trigonal Te in P3121, neutral Te vacancy, 27-atom cell, from the pure elements / PBE+D3 (remark: doubtful: it includes the strain energy of another functional's geometry) / formation energy E_f 0.5 eV [measured: Te (P3121): vacancy formation energy 0.8 eV (single crystal, approximate, from quenched-in acceptor concentration attributed to vacancies, quenching)]
HfZrSe2Te2 in Pm, neutral Zr vacancy, 24-atom cell, from the pure elements / rev-vdW-DF2 (remark: doubtful: it includes the strain energy of another functional's geometry) / formation energy E_f 4.7 eV
TiSiC2 in R3m, No. 160, neutral silicon antisite on the carbon site (next to 1 Si and 3 Ti), biaxially strained by -1% in the (0001) plane (ordered-cell indices), supercell of 64 atoms, chemical potentials of the pure elements / RPBE (remark: doubtful: it includes the strain energy of another functional's geometry) / formation energy E_f 3.9 eV
lithium tantalum niobium oxide Li2TaNbO6 in R3, No. 146, neutral lithium vacancy (site 1 of 2), 40-atom simulation cell, with respect to the elemental phases / GGA-PBEsol (remark: doubtful: it includes the strain energy of another functional's geometry) / formation energy E_f 5.2 eV
Al2SbBi in P-4m2, neutral Bi vacancy, 32-atom cell, from the pure elements / DFT-LDA (remark: doubtful) / formation energy E_f 2.6 eV
SiGe in P3m1, neutral Si vacancy (site 2 of 4), 32-atom cell, Si-rich / r²SCAN (remark: doubtful: it includes the strain energy of another functional's geometry) / formation energy E_f 2.9 eV
Hf5Ga3 in P63/mcm, neutral Ga vacancy, 32-atom cell, Ga-rich / MACE-MPA-0 (machine-learned potential) / formation energy E_f 3.0 eV
BeZnSe2 in R3m, neutral Be-on-Zn antisite, 28-atom cell, from the pure elements / PET-OMat-S (machine-learned potential) / formation energy E_f -0.3 eV
TaSiC2 in P3m1, neutral Si vacancy (site 4 of 4), 48-atom cell, from the pure elements / GGA-PBE (remark: doubtful: it includes the strain energy of another functional's geometry) / formation energy E_f 7.0 eV
InAl2N3 in Cm, neutral In vacancy (site 2 of 2), 36-atom cell, from the pure elements / SevenNet-l3i5+D3(BJ) (machine-learned potential) / formation energy E_f 6.4 eV
Ta6CN2 in P312, No. 149, neutral carbon antisite on the nitrogen site (site 1 of 2), 27-atom simulation cell, with respect to the elemental phases / PET-OMAD-S (machine-learned potential) / formation energy E_f 1.3 eV
zirconium telluride ZrTe2 in P-3m1, No. 164, neutral hydrogen interstitial, Zr-rich chemical potentials, 27 atoms per supercell, biaxial ε∥ = -0.75% in (0001) / PBE+D3(BJ) / formation energy E_f 0.4 eV
indium gallium selenide In3GaSe4 in P3m1, No. 156, neutral indium vacancy (site 3 of 3), 32-atom simulation cell, with respect to the elemental phases / SevenNet-0 (machine-learned potential) (remark: doubtful: it includes the strain energy of another functional's geometry) / formation energy E_f 1.5 eV
W2S3Se in Pmm2, neutral S-on-Se antisite, 24-atom cell, from the pure elements / MACE-MPA-0+D3(BJ) (machine-learned potential) / formation energy E_f -0.6 eV
Co3NiSi8 in Pmmm, neutral Co vacancy (site 1 of 2), 24-atom cell, from the pure elements / PET-OMat-S (machine-learned potential) / formation energy E_f 2.4 eV
cubic BSb, neutral copper interstitial, B-rich case, periodic cell with 32 atoms / r²SCAN / formation energy E_f 3.0 eV